First-principles data

Q: What does PET-OMat-S (machine-learned potential) give for Ag2CuSnS4 (I-4, no. 82)?
A: The modulus of rigidity (Hill average) is 15.09 GPa, the isotropic Young's modulus in the Voigt–Reuss–Hill (VRH) scheme is 41.72 GPa, the C11 is 71.79 GPa, the C12 is 57.03 GPa, the C13 is 52.03 GPa and the C33 is 67.54 GPa.

Q: What does hybrid DFT (HSE06) give for the (10-10) surface of IrCo4Pt (P-3m1) (6.8 Å film)?
A: The calculated band-gap energy is 0.0 eV.

Q: What does r2SCAN+D3(BJ) give for the (100) surface of PdZrAs2 (P4/nmm) (3.9 Å film)?
A: The surface energy γ is 1.4 J/m².

Q: What does rMS-RPBEl give for a (001) slab of InGaTe3 (P21/c, no. 14) (22.1 Å thick)?
A: The calculated band-gap energy is 1.0 eV.

Task: estimate the DFT-LDA result for Y4NbN5 (I4, no. 79).
Answer: near-Fermi-level density of states (DOS, window half-width ≈ 0.2 eV) 0.284 states/eV per atom

Task: estimate the DD-RSH-CAM result for RbKMn2F6 (I-42m) (remark: not the ground state).
Answer: max. atomic spin moment ms 4.727 μ_B

Q: What does DFT (PBEsol) give for a neutral Zr vacancy (site 2 of 3) in Zr10Ga6C (P-31m) (34-atom cell)?
A: The near-Fermi-level density of states (DOS, window half-width ≈ 0.4 eV) is 0.885 states/eV per atom.

Task: estimate the HISS result for a (110) slab of V9Mo2 (C2/m, no. 12) (4.0 Å thick) (remark: doubtful: it includes the strain energy of another functional's geometry).
Answer: surface energy γ 2.8 J/m²